rev-vdW-DF2 run on anti-CdI2-type Ti2O finished: calculated band gap = 0.00 eV
r2SCAN+rVV10 run on Sr5MoN5 (space group C2/m) finished: shear modulus = 25 GPa, Young's modulus = 64 GPa
Boltzmann equation in r2SCAN run on TiNb3O6 (space group No. 148) finished: share of the lattice thermal conductivity that is tunnelling between modes at 300 K by the Boltzmann equation in r2SCAN = 2.76 %, ratio of the best direction's lattice thermal conductivity to the worst's at 300 K by the Boltzmann equation in r2SCAN = 1.19, lattice thermal conductivity in its worst direction at 300 K by the Boltzmann equation in r2SCAN = 10.98 W/(m K), mean width of the phonons, as a share of their frequency, in r2SCAN at 300 K = 1.2 %, mean lattice thermal conductivity in r2SCAN at 300 K = 11.66 W/(m K)
DFT (r2SCAN) run on Sc2BiTe(211) surface (space group No. 57) finished: surface energy = 0.82 J/m²
DFT (PBEsol) run on Ba2Bi3 (space group No. 71) finished: phonon-limited resistivity at 300 K along the best direction = 39.80 μΩ cm, ratio of the highest to the lowest resistivity by direction = 12.07, phonon-limited resistivity at 77 K by Ziman's formula = 19.51 μΩ cm, rise of the phonon-limited resistivity with temperature at 300 K = 0.337 % per K, Drude lifetime of the electrons at 300 K = 4.5 fs, plasma energy in PBEsol = 3.65 eV
r2SCAN+U run on Ni5ZrO4(BO3)2 (space group No. 62) finished: volume = 9.8 Å³ per atom
r2SCAN+rVV10 run on Cu2ZnSiTeS3 (space group No. 8) finished: net magnetic moment = 0.00 μB per atom
r2SCAN with independent particles and HSE06's gap, at 589 nm run on Ta2O5 (space group No. 59), gap: HSE06, wavelength: 589, thickness: 500 finished: refractive index at 589 nm, if that lies below the direct gap = 2.13, birefringence at 589 nm, if that lies below the direct gap = 0.284
r2SCAN, from the optical spectrum run on YPt2In (space group No. 194) finished: plasma energy of the free electrons = 4.78 eV
r2SCAN+rVV10 run on Sc4Mg3Cu (space group P4/mmm), (001) surface finished: surface energy = 1.14 J/m²
perturbation theory (r2SCAN+U) run on Zn2Ni3O8 (space group C2/m) finished: electronic permittivity, as AMSET was given it = 8.9
DFT (r2SCAN) run on Sc4NiPt2 (space group No. 139) finished: density = 8.24 g/cm³, energy above competing phases = 83 meV/atom, cohesive energy = 5.46 eV/atom, states at Fermi level = 0.49 per eV per atom